First-principles data

CdHgCl4 (C2/m, no. 12) by r²SCAN+D3(BJ) -> shear modulus (Hill average) 8.31 GPa, Young's modulus (Hill average) 22.19 GPa